Simulation summary

Crystal; Symmetry; Theory; Computed energy band gap [eV]
NaZrReH6; F-43m; an optimally tuned hybrid with spin-orbit coupling; 2.4